Formula; System; Method; Remark; net unpaired spin on all hydrogen atoms combined [electrons]; net unpaired spin on all oxygen atoms combined [electrons]; net unpaired spin on all silicon atoms combined [electrons]; net unpaired spin on all zirconium atoms combined [electrons]
zircon (ZrSiO4); interstitial H complexed with interstitial H (H_{i}–H_{i}), +1 charge state, S = 1/2, symmetry close to C1; DD-PBE0 on HSE06 geometries; this charge is never the stable one; 0.02; 0.22; 0.02; 0.74